amorphous InGaZnO4 of low density (5.53 g/cm³), H atom (of a hydroxyl; nearest O at 1.002 and 1.70 Å; its O has Ga at 1.90 Å (which has 4 O), Ga at 2.06 Å (5 O)) at an O vacancy holding two H (charge +2; as one H on metal and a hydroxyl; the missing O was bonded to 1 Ga and 2 Zn; nearest metals Ga at 2.1 Å, Zn at 2.2 Å, Zn at 2.5 Å, Zn at 3.3 Å and Ga at 3.9 Å)
functional: HSE06 on r2SCAN geometries
remark: such values missed their lab check, which had only other elements; a learned potential made the glass
quadrupolar coupling C_Q(²H): 0.188 MHz
quadrupolar asymmetry parameter η_Q: 0.08